[ωB97X-D3(BJ)] gaseous GeBr4⁺, doublet, cation of: germanium tetrabromide: Hirshfeld charge on the Ge atom = 0.39 e, least positive Hirshfeld charge on one Br atom = 0.09 e, most positive Hirshfeld charge on one Br atom = 0.22 e, Hirshfeld spin population on the Ge atom = 0.01, lowest Hirshfeld spin population on one Br atom = -0.01, highest Hirshfeld spin population on one Br atom = 0.50
[ωB97X-D3(BJ)] gaseous GeMeCl3⁺, doublet, cation of: trichloro(methyl)germane: Hirshfeld charge on the Ge atom = 0.52 e, Hirshfeld charge on the methyl ligand = 0.33 e, Hirshfeld charge on each Cl atom = 0.05 e, Hirshfeld spin population on the Ge atom = 0.14, Hirshfeld spin population on the methyl ligand = 0.60, Hirshfeld spin population on each Cl atom = 0.09
[ωB97X-D3(BJ)] gaseous GeF3Br⁺, doublet, cation of: bromotrifluorogermane: Hirshfeld charge on the Ge atom = 0.82 e, Hirshfeld charge on each F atom = -0.13 e, Hirshfeld charge on the Br atom = 0.56 e, Hirshfeld spin population on the Ge atom = 0.02, Hirshfeld spin population on each F atom = 0.00, Hirshfeld spin population on the Br atom = 0.97
[ωB97X-D3(BJ)] gaseous GeCl3(dmp)⁻, doublet, anion of: trichloro(3-dimethylaminopropyl)germane: Hirshfeld charge on the Ge atom = 0.24 e, least positive Hirshfeld charge on one Cl atom = -0.36 e, most positive Hirshfeld charge on one Cl atom = -0.31 e, Hirshfeld charge on the 3-dimethylaminopropyl ligand = -0.21 e, Hirshfeld spin population on the Ge atom = 0.48, lowest Hirshfeld spin population on one Cl atom = 0.08
[ωB97X-D3(BJ)] gaseous GeCl⁻, triplet, anion of: chlorogermylidyne radical: Hirshfeld charge on the Ge atom = -0.57 e, Hirshfeld charge on the Cl atom = -0.43 e, Hirshfeld spin population on the Ge atom = 1.86, Hirshfeld spin population on the Cl atom = 0.14
[ωB97X-D3(BJ)] gaseous GeH3(SMe), name: (methanethiolato)germane: Hirshfeld charge on the Ge atom = 0.27 e, Hirshfeld charge on each lone H on the central Ge = -0.05 e, Hirshfeld charge on the methanethiolato ligand = -0.10 e
[ωB97X-D3(BJ)] gaseous GeBr2⁺, doublet, cation of: dibromogermylene: Hirshfeld charge on the Ge atom = 0.64 e, Hirshfeld charge on each Br atom = 0.18 e, Hirshfeld spin population on the Ge atom = 0.51, Hirshfeld spin population on each Br atom = 0.24
[ωB97X-D3(BJ)] gaseous GeHI⁺, doublet, cation of: iodogermylene: Hirshfeld charge on the Ge atom = 0.64 e, Hirshfeld charge on the H atom = 0.05 e, Hirshfeld charge on the I atom = 0.31 e, Hirshfeld spin population on the Ge atom = 0.59, Hirshfeld spin population on the H atom = 0.15, Hirshfeld spin population on the I atom = 0.26
[ωB97X-D3(BJ)] gaseous Ge(SH)2, name: bis(sulfanyl)germanium: Hirshfeld charge on the Ge atom = 0.21 e, Hirshfeld charge on each sulfanyl ligand = -0.10 e
[ωB97X-D3(BJ)] gaseous GeCl2(PH3), name: dichloro(phosphine)germanium: Hirshfeld charge on the Ge atom = 0.21 e, Hirshfeld charge on each Cl atom = -0.24 e, Hirshfeld charge on the phosphine ligand = 0.28 e
[ωB97X-D3(BJ)] gaseous GeCl2(NHMe2)⁻, doublet, in loosely held pieces, anion of: dichloro(dimethylamine)germanium: Hirshfeld charge on the Ge atom = -0.04 e, least positive Hirshfeld charge on one Cl atom = -0.69 e, most positive Hirshfeld charge on one Cl atom = -0.33 e, Hirshfeld spin population on the Ge atom = 0.83, lowest Hirshfeld spin population on one Cl atom = 0.00, highest Hirshfeld spin population on one Cl atom = 0.07
[ωB97X-D3(BJ)] gaseous GeMeCl3, name: trichloro(methyl)germane: Hirshfeld charge on the Ge atom = 0.43 e, Hirshfeld charge on the methyl ligand = 0.00 e, Hirshfeld charge on each Cl atom = -0.14 e